Computed values

We ran PBEsol+DMFT on ZnV₂Se₄ [C2/m, monoclinic] (+1.5% (001) biaxial strain, out-of-plane dimension fixed) and found that its calculated band gap is 0.00 eV.
We ran HSE06 on NaInGeS₄ [I4̄, tetragonal] and found that its calculated band gap is 3.69 eV.
When ZrMo₂SnSe₈ [P2/m, monoclinic] (external pressure of 2 GPa) is calculated with HSE06, the calculated band gap is 0.00 eV.
We ran HSE06+D3(BJ) on Hf₃Se₄Te₂ [C2/m, monoclinic] and found that its calculated band gap is 0.46 eV.
We ran HSE06 on CaMnCl5 [C2/c] (remark: doubtful) and found that its calculated band gap is 1.00 eV.
We ran optB86b-vdW on Rh₇Ag [Fm3̄m, cubic] (-1.2% biaxial strain parallel to (001)) and found that its calculated band gap is 0.00 eV.
We ran SOGGA11 on Ir₈Ni₃ [C2/m, monoclinic] (external pressure of 5 GPa) and found that its calculated band gap is 0.00 eV.
When ZnSiP2 [Aem2] (on the lattice of ZnGeP2) is calculated with HSE06, the calculated band gap is 0.96 eV. Measurements on unstrained ZnSiP2 (chalcopyrite, I-42d) find a band gap of 2.1 eV.
We ran HSE06+D3(BJ) on VPtSe₃Te [Cm, monoclinic] (+2% biaxial strain parallel to (100)) and found that its calculated band gap is 0.00 eV.
We ran evGW0@r²SCAN on Y4AlIn3O12 [P-1] and found that its calculated band gap is 5.08 eV.
When AgCu₂I₄ [P4̄2m, tetragonal] (+2% (110) biaxial strain, out-of-plane dimension fixed) is calculated with GFN1-xTB (tight binding), the calculated band gap is 0.00 eV.
We ran HSE06 on SrMgSi [Pnma, orthorhombic] ([100] axis strained uniaxially by -1%) and found that its calculated band gap is 0.32 eV.
We ran sX-LDA on MnFe₂MgN [P4/mmm, tetragonal] and found that its calculated band gap is 0.00 eV.
We ran HSE06 on ZrO₂ [Pbcn, orthorhombic] and found that its calculated band gap is 5.98 eV. In experiments on ZrO2 (phase not stated), the band gap is 5.7 eV (approximate).
We ran LDA (VWN) on SbNS2Cl6 [Immm] and found that its calculated band gap is 1.60 eV.
We ran HSE06 on Ni₃AgCuGa₃ [Pmm2, orthorhombic] and found that its calculated band gap is 0.00 eV.
When alpha-tetrathiafulvalene (C6H4S4) [P21/c] (+1.5% biaxial strain in the (001) plane) is calculated with r²SCANh, the calculated band gap is 2.17 eV.
We ran HISS on Nb₁₁W [Immm, orthorhombic] (external pressure of 20 GPa) and found that its calculated band gap is 0.00 eV.
We ran HSE06 on Co4Ag [R-3m] (on the lattice of Co4Cu) and found that its calculated band gap is 0.00 eV.
We ran PBEsol+D3(BJ) on Ge3Cl8 [F-43c] (at 2 GPa) and found that its calculated band gap is 3.53 eV.
When Mg2AgAlTe4 [I-42m] (-0.5% biaxial strain in the (100) plane) is calculated with DSH, the calculated band gap is 2.97 eV.
When ordered SnS₀.₅Se₁.₅ [Pmn2₁, orthorhombic] is calculated with HSE06, the calculated band gap is 1.26 eV.
We ran PBEsol on ZnAl₂SnN₄ [Pm, monoclinic] and found that its calculated band gap is 0.78 eV.
When BaPbMnO₄ [I4mm, tetragonal] is calculated with HSE06, the calculated band gap is 1.10 eV.